Simulation summary

rMS-RPBEl run on Zn3Y2O6 [R3m] finished: computed direct band gap = 1.743 eV